First-principles data

At the r2SCAN meta-GGA level, Mn2Fe3Co6Ge (Immm) shows a shear modulus of 119 GPa and a Young's modulus of 299 GPa.
At the r2SCAN meta-GGA level, Mg2AuGa (P21/m) shows a shear modulus of 30 GPa and a Young's modulus of 78 GPa.
According to r2SCAN meta-GGA, NdNiGe (Pnma) has a shear modulus of 45 GPa and a Young's modulus of 114 GPa.
According to r2SCAN+U, Ti3O5 (trititanium pentoxide) (C2/m) has a shear modulus of 58 GPa and a Young's modulus of 153 GPa.
According to r2SCAN meta-GGA, NbPd4Pt4 (I4/mmm) has a shear modulus of 75 GPa and a Young's modulus of 202 GPa.
According to r2SCAN meta-GGA, Ba2MnO4 (Pnma) has a shear modulus of 25 GPa and a Young's modulus of 68 GPa.
At the r2SCAN meta-GGA level, PrNb2Ir2 (I4/mmm) shows a shear modulus of 57 GPa and a Young's modulus of 153 GPa.
At the r2SCAN meta-GGA level, Cs3Sr2Br7 (I4/mmm) shows a shear modulus of 7 GPa and a Young's modulus of 19 GPa.
According to r2SCAN meta-GGA, Ta5Al3C (P63/mcm) has a shear modulus of 131 GPa and a Young's modulus of 322 GPa.
At the r2SCAN+rVV10 level, CaHg2 (P6/mmm) shows a shear modulus of 22 GPa and a Young's modulus of 58 GPa.
At the r2SCAN meta-GGA level, LaCr4Al8 (I4/mmm) shows a shear modulus of 82 GPa and a Young's modulus of 190 GPa.
According to r2SCAN+rVV10, Dy2InTe (R-3m) has a shear modulus of 30 GPa and a Young's modulus of 77 GPa.
At the r2SCAN meta-GGA level, Ta4WGeB2 (I4/mcm) shows a shear modulus of 179 GPa and a Young's modulus of 438 GPa.
According to r2SCAN meta-GGA, BaSiP2 (C2/c) has a shear modulus of 34 GPa and a Young's modulus of 84 GPa.
At the r2SCAN+U level, Ca3RuO6 (P21/c) shows a shear modulus of 59 GPa and a Young's modulus of 153 GPa.
At the r2SCAN+U level, Mn2FeTaO6 (R3) shows a shear modulus of 64 GPa and a Young's modulus of 171 GPa.